DFT results

| Formula | Symmetry | Theory | Remark | Result |
|---|---|---|---|---|
| NbMnPd₆ | P4/mmm | DFT (r2SCAN) | - | logarithmic volume derivative of the magnetic moment 0.13; bulk modulus under hydrostatic loading 183 GPa |
| RuIr3Ga4 | I4/mmm | DFT (r2SCAN) | - | electric field gradient Vzz at Ru 0.75 ×10²¹ V/m²; (Vxx − Vyy)/Vzz at the Ru site 0.00; Ru quadrupolar coupling constant CQ (absolute value) 8.33 MHz; highest-frequency Ru NQR line 2.50 MHz; electric field gradient Vzz at Ga -0.27 ×10²¹ V/m²; (Vxx − Vyy)/Vzz at the Ga site 0.40 |
| AcThPt₂ | R3̄m | DFT (r2SCAN) | - | plasma energy ħω_p 4.97 eV; root-mean-square Fermi velocity 8.84 ×10⁵ m/s; ρλ 18.2 ×10⁻¹⁶ Ω m²; lowest free-carrier plasma energy 4.92 eV; ωp,max 5.00 eV; resistivity–mean free path product along the best axis 18.1 ×10⁻¹⁶ Ω m² |
| ThI₃Cl | C2/m | r2SCAN+rVV10 | - | electron effective mass 10.00 m0 |
| Ta₅B₂P | I4/mcm | DFT (r2SCAN) | - | incompressibility 267 GPa |
| Ba₆PdAg | P3̄1c | DFT (r2SCAN) | - | atomic volume 53.6 A^3/atom |
| BaHfSeS₂ | P4/mmm | r2SCAN+rVV10 | - | incompressibility 79 GPa |
| CaPaNb₂O₈ | I4̄ | DFT (r2SCAN) | - | magnitude of the Pa spin magnetic moment with spin-orbit coupling 0.69 μB |
| V₄MoRh₅ | P4/mmm | DFT (r2SCAN) | - | atomic volume 13.7 A^3/atom |
| PtAuSb | C2/m | DFT (r2SCAN) | - | antimony 5p occupation number per atom 3.1; mean energy of the filled antimony 5p states measured from the Fermi level -4.21 eV |
| Ti₄CoGe | P4/mcc | DFT (r2SCAN) | - | density of states at the Fermi energy 1.23 per eV per atom |
| AgScSeS | R3m | DFT (r2SCAN) | - | electron effective mass 0.78 m0 |
| Ca₈PtN₄ | F4̄3m | hybrid DFT (HSE06) | - | calculated smallest direct gap 0.88 eV; calculated SOC-corrected band gap 0.63 eV; calculated direct band gap with SOC 0.66 eV |
| Zr₈Co₂Pd | C2/m | DFT (r2SCAN) | - | plasma energy ħω_p 2.25 eV; root-mean-square Fermi velocity 2.17 ×10⁵ m/s; ρλ 22.9 ×10⁻¹⁶ Ω m²; lowest free-carrier plasma energy 2.06 eV; ωp,max 2.55 eV; resistivity–mean free path product along the best axis 18.7 ×10⁻¹⁶ Ω m² |
| CsSrTaO4 | P21/m | r2SCAN shifted to the HSE06 gap | - | n(0) 1.69; high-frequency dielectric constant 2.86; refractive index n (λ = 589 nm) 1.71; birefringence Δn at long wavelengths 0.058; birefringence at a wavelength of 589 nm 0.061; Abbe number 46 |
| K₆Br₃Cl₂F | C2/m | r2SCAN+rVV10 shifted to the HSE06 gap | - | n(0) 1.58; high-frequency dielectric constant 2.48; refractive index n (λ = 589 nm) 1.59; birefringence Δn at long wavelengths 0.004; birefringence at a wavelength of 589 nm 0.004; Abbe number 44 |
| TaCoNiPt | Pmmm | DFT (r2SCAN) | - | modulus of rigidity (G) 123 GPa; Young's modulus 316 GPa; Poisson's ratio 0.28; mass density 15.5 g/cm^3; bulk modulus under hydrostatic loading 240 GPa; universal anisotropy index A^U 0.40 |
| Na₂Ni₂CoO₆ | C2/m | r2SCAN+U | - | electron effective mass 4.80 m0 |
| CsBa₂Cr₂H₁₁ | I4/mmm | DFT (r2SCAN) | - | cesium 5p occupation number per atom 6.0; centroid of the occupied Cs 5p PDOS (E_VBM = 0) -7.36 eV; barium 5p occupation number per atom 6.0; centroid of the occupied Ba 5p PDOS (E_VBM = 0) -11.57 eV; chromium 3d occupation number per atom 4.8; centroid of the occupied Cr 3d PDOS (E_VBM = 0) -0.76 eV |
| La₂Y₃ScTe₆ | C2/m | r2SCAN+rVV10 | - | mean net atomic charge of La from Bader analysis 1.42 e; mean net atomic charge of Y from Bader analysis 1.65 e; mean net atomic charge of Sc from Bader analysis 1.52 e; mean net atomic charge of Te from Bader analysis -1.55 e |
| HfZrNiSi₂ | C2/m | DFT (r2SCAN) | - | unscreened free-carrier plasma energy ħω_p 2.97 eV; lowest of the three principal unscreened plasma energies 2.70 eV; lowest plasmon frequency 18.62 eV; percentage of solar radiation absorbed by an opaque slab 48 %; luminous transmittance of a 10 nm thick film 26 %; bandwidth of hyperbolic dispersion 0.00 eV |
| AgHg(CO₃)₂ | C2/c | DFT (r2SCAN) | - | atomic volume 12.1 A^3/atom |
| CdTaSbO₆ | P3̄1c | hybrid DFT (HSE06) | - | calculated smallest direct gap 4.58 eV; calculated SOC-corrected band gap 4.27 eV; calculated direct band gap with SOC 4.56 eV |
| Ag2SeF6 | P42/mnm | DFT (r2SCAN) | - | energy above the hull (EAH) 63 meV/atom; E_coh 2.96 eV per atom; mass density 4.72 g/cm^3 |
| C11H11BrO2 | P-1 | r2SCAN+rVV10 shifted to the HSE06 gap | - | principal refractive index at 589 nm (43° from b) 1.63; refractive index at 589 nm in a direction 18° from the a axis 1.88; n (λ = 589 nm, E at 39° to c) 2.21 |
| LiTlHgF₆ | P3̄1c | r2SCAN + spin-orbit coupling | - | valence-band spin splitting 0.00 meV; α (VB spin splitting) 0.00 eV Å; SOC-induced conduction-band spin splitting 0.00 meV; conduction-band spin-splitting constant α 0.00 eV Å |
| Ca2Zn3Al6 | P-62m | DFT (r2SCAN) | metallic, and in good metals electrons carry most of the heat | Pugh's ratio B/G 1.47; longitudinal elastic wave velocity (vl) 6.11 km/s; shear sound velocity 3.65 km/s; mean sound velocity vm 4.04 km/s; Debye temperature TD 446 K; κL,min 1.0 W/(m K) |
| Ti2IrAl3 | P63/mmc | DFT (r2SCAN) | - | titanium 3d occupation number per atom 2.8; mean energy of the filled titanium 3d states measured from the Fermi level -1.49 eV; iridium 5d occupation number per atom 8.2; mean energy of the filled iridium 5d states measured from the Fermi level -3.29 eV; aluminum 3p occupation number per atom 2.5; mean energy of the filled aluminum 3p states measured from the Fermi level -3.66 eV |
| SrRhAs₂ | Imm2 | DFT (r2SCAN) | - | L* 71; CIELAB a* -2; CIELAB yellow-blue coordinate b* -1; C* 2 |
| Sr₂Pd₆AuGe | C2/m | DFT (r2SCAN) | - | plasma energy ħω_p 3.67 eV; root-mean-square Fermi velocity 5.60 ×10⁵ m/s; ρλ 21.2 ×10⁻¹⁶ Ω m²; lowest free-carrier plasma energy 3.17 eV; ωp,max 4.25 eV; resistivity–mean free path product along the best axis 16.0 ×10⁻¹⁶ Ω m² |
| Mg₂ZnSnF₈ | Cmmm | DFT (r2SCAN) | - | fluorine 2p occupation number per atom 5.8; centroid of the occupied F 2p PDOS (E_VBM = 0) -4.73 eV |
| Fr₂TlAuCl₆ | Fm3̄m | r2SCAN+rVV10 | - | electric field gradient Vzz at Fr 0.00 ×10²¹ V/m²; electric field gradient Vzz at Tl 0.00 ×10²¹ V/m²; electric field gradient Vzz at Au 0.00 ×10²¹ V/m²; electric field gradient Vzz at Cl 19.3 ×10²¹ V/m²; (Vxx − Vyy)/Vzz at the Cl site 0.00; Cl quadrupolar coupling constant CQ (absolute value) 38.0 MHz |